Crystal; Symmetry; System; Functional; Remark; Result
Al3 Ga1 In2 Se4 Te2; -; two-dimensional (2D) nanosheet; HSE06@PBE; doubtful; ionization potential 6.23 eV
Ag3Al; Pmmn; -; DFT-LDA; -; density of states within about 0.2 eV of the Fermi level 0.305 states/eV per atom